First-principles data

KNa5P2 in Immm
functional: HSE06 hybrid DFT
computed Eg^dir: 0.49 eV

Ca3GaN3 in P21/c
functional: r2SCAN meta-GGA
incompressibility: 101 GPa

AgAlP2Se6 in C2
functional: HSE06 hybrid DFT
computed bandgap: 2.0 eV
observed: AgAlP2Se6 (monoclinic): band gap = 2.42 eV

MgZnSi2As4 in I-4, Fe on Si's site
functional: r2SCAN, against HSE06's band edges
donor ionization energy: 1.68 eV
acceptor level position above Ev: 0.51 eV
ionization energy of the deepest defect level, measured from the nearer band edge: 0.51 eV

YMgIn in P-62m
functional: r2SCAN meta-GGA
computed bandgap: 0.0 eV

InAl7N8 in Cm, (010) surface
functional: r2SCAN+rVV10
γ_surf: 3.2 J m⁻²

Ag2HgGeSe3S in Pmn21, (010)-oriented surface
functional: r2SCAN+rVV10
γ_surf: 0.3 J m⁻²

Bi2GeTe4 in R3m
functional: r2SCAN+rVV10
total magnetic moment per atom: 0.0 Bohr magnetons per atom

SrNi4Sn2 in I4/mcm
functional: DFT (PBEsol)
computed bandgap: 0.0 eV

ZrMn2 in P63/mmc, double counting: following, kelvin: 600
functional: r2SCAN+DMFT at 600 K
spectral weight on magnetic ions normalised to the total at the poorer edge of the DMFT energy gap, assigned 0 if there is no gap or a broad band sets it: 0.00 %

Hf2AlSi2 in Immm
functional: r2SCAN+rVV10
elongation of the crystal's equilibrium form: 1.18
Wulff shape flatness: 1.115
proportion of the equilibrium particle surface occupied by the dominant facet type: 41 %
⟨γ⟩_Wulff: 1.72 J m⁻²
formation energy E_f of 5 nm NPs: -0.465 eV atom⁻¹
Wulff shape sphericity Ψ: 0.94

MnZn15 in P-6m2, (10-10)-oriented surface
functional: r2SCAN meta-GGA
remark: on the second side of (10−10), next to Mn and Zn
E_ads(dissociated H2O, adjacent fragments, r2SCAN): -0.18 eV